DFT results

initially bare Nb(110), after adsorbing 6.5 O per nm², 0.92 nm² cell / RPBE//r2SCAN+rVV10 (remark: r2SCAN+rVV10 missed its lab check on level shifts) / work function: 3.94 eV / change in work function from the unmodified surface: -0.45 eV
Si(CH3)(OH)2–OSiH3 + HF (aqueous Si–O cleavage, low-k organosilicate cluster model), 6 further explicit waters, etchant at 1 mol/L, associative path / PBE0-D3(BJ)/SMD//B3LYP-D4 (remark: this method missed its lab check; the change with temperature is unreliable) / log10 of the Eyring rate per bond in s⁻¹ (80 °C, 1 mol/L of etchant): 1.9
the aqueous cleavage of the Ga-As bond of Ga(OH)2(H2O)-AsH2 (a cluster model of GaAs) by acid hydrolysis with H3O⁺, 4 further explicit waters, etchant at 1 mol/L, hydrolysis / ωB97M-V/SMD//B3LYP-D4 (remark: this method missed its lab check; includes the metal's uptake of water; the metal may hold too few waters) / Gibbs energy of the product complex relative to the separated reactants (25 °C): -6.3 kJ/mol
Y atom inserted into amorphous Mo2C, relaxed from the largest voids, mean over sites / PBEsol on r2SCAN geometries (remark: not checked against measurements; a learned potential made the glass) / solution energy (against bulk Y): 0.85 eV
surface reaction Si2H6_ads → SiH3SiH2_ads + H_ads on Mo(321) with 6.3 × 10¹⁴ cm⁻² of preadsorbed I, 1.11 nm² cell / RPBE//rev-vdW-DF2 (remark: the layer rearranges into a higher form than its reference, and a lower one may exist; an adsorbate has partly split; the saddle is mainly another motion than the bond's breaking) / reverse activation barrier from the separately adsorbed products: 0.98 eV
tetragonal ruthenium dioxide (#136), rutile-type structure, in shear on (110) along [001], other stresses relaxed / r²SCAN (remark: run without spin, though a magnetic state lies lower at the highest stress; past the first instability in r2SCAN) / strain normal to the plane (at 28% shear strain): 2.2 % / strain normal to the plane (at 28.9% shear strain): 2.7 %
amorphous InGaZnO4 (cooled at 3 K/ps), O atom (bonded to 3 In and 1 Ga; 2.75 Å from the defect) at an O vacancy (charge +2; the missing O was bonded to 2 In and 1 Ga; nearest metals Ga at 2.3 Å, In at 2.5 Å, Zn at 2.6 Å, In at 2.9 Å and Zn at 3.2 Å) / HSE06 on r2SCAN geometries (remark: such values missed their lab check; a learned potential made the glass; includes a lasting rearrangement of the glass) / quadrupole coupling C_Q of ¹⁷O: 2.90 MHz
gas-phase dissociation CoCp(py) → CoCp + pyridine, py: pyridine / B2GP-PLYP-D3(BJ)//ωB97X-D3(BJ) (remark: not checked against measurements) / bond dissociation energy at 0 K: 1.59 eV